compound  system  functional  remark  log₁₀(r(oxidised W)/r(SiO$_{2}$)), T = 150 °C  log₁₀(r(oxidised W)/r(SiO$_{2}$)), T = 250 °C  log₁₀(r(oxidised W)/r(SiO$_{2}$)), T = 350 °C
natively oxidised tungsten (modelled by amorphous WO$_{3}$ with 4.1 OH per square nanometre) against amorphous SiO$_{2}$ with 4.1 OH per square nanometre  initial uptake of trichloro(cyclopentadienyl)hafnium with no inhibitor, precursor pressure of 10 Pa  transition-state theory on ωB97M-V//r2SCAN+rVV10 (no better than guessing on published processes)  r2SCAN+rVV10 missed its lab check on sticking probabilities; first steps on ideal surfaces, not a film's selectivity; one patch of a glass that a learned potential made; the slab has a lower form; this approach missed its lab check on selectivity; uptake on SiO2 may be too low  1.6  1.4  1.1